Calculated properties

Ba<sub>2</sub>SrO<sub>3</sub> (No. 71)
functional: DD-r2SCANH
calculated minimum direct band gap: 4.626 eV